Computed values

r2SCAN+rVV10 gives monoclinic (P21/c) Hf0.5Zr0.5O2 with Gd on 12.5% of the cation sites and F on 6.25% of the anion sites (stress-free, one quasi-random Hf14Zr14Gd4O60F4 cell) (remark: not checked against measurements) a total energy relative to the ferroelectric orthorhombic phase (Pca21) of -26.5 meV per formula unit.
transition-state theory on RPBE//r2SCAN+rVV10 gives the reaction O-SiHMe2* + H2O → O-SiMe2(OH)* + H2 (co-reactant's ligand exchange; following O-H* + SiH2Me2 → O-SiHMe2* + H2; the grafted Si is bonded to one O of the surface) on hydroxylated α-cristobalite SiO2(101) (single silanols, 4.9 OH/nm²) (1.63 nm² supercell) (remark: r2SCAN+rVV10 missed its lab check on barriers) a log10 of the gas-surface reaction rate per available site (s⁻¹) at a reactant partial pressure of 1 Torr and 100 °C of -17.6, a log10 of the gas-surface reaction rate per available site (s⁻¹) at a reactant partial pressure of 1 Torr and 200 °C of -13.9, a log10 of the gas-surface reaction rate per available site (s⁻¹) at a reactant partial pressure of 1 Torr and 300 °C of -11.5, a log10 of the gas-surface reaction rate per available site (s⁻¹) at a reactant partial pressure of 1 Torr and 400 °C of -9.8, a log10 of the rate constant (s⁻¹) for reaction from the adsorbed state at 100 °C of -10.2 and a log10 of the rate constant (s⁻¹) for reaction from the adsorbed state at 200 °C of -6.0.
a mean-field microkinetic model on RPBE//rev-vdW-DF2 (worse than guessing on published processes) gives thermal ALD of CoAl on Al/Co-terminated CoAl(110) from Co2(CO)8, then AlCl3, then H2 (doses: 10 Pa for 2 s then 100 Pa for 10 s then 100 Pa for 10 s, with 5 s purges) (remark: this model missed its lab check; growth from the precursor alone may be false; the model has no sink for the precursor's carbon, so any that stays limits growth; unlimited, CVD-like growth from an endless supply of gas, off the film's composition, with solid C favoured) a net per-cycle Al growth at 200 °C of 0.0058 atoms/nm², a net per-cycle Al growth at 300 °C of 0.00 atoms/nm² and a net per-cycle Al growth at 400 °C of 0.00 atoms/nm².
RPBE-D3//r2SCAN+rVV10 gives W(CO)6 adsorbed on GaN(0001), with NH2 on three in four of the top Ga atoms and NH3 on the rest (coverage 0.95 per nm², intact) (remark: not checked against measurements; the slab has an unscreened polarization field) an adsorbate binding energy Eb (more negative = stronger binding) of -0.43 eV.